{"compound": "Fe2NBr", "space_group": "Pna21", "method": "r2SCAN+rVV10", "density [g/cm³]": 5.16, "energy above competing phases [meV/atom]": 184, "cohesive energy [eV/atom]": 4.20}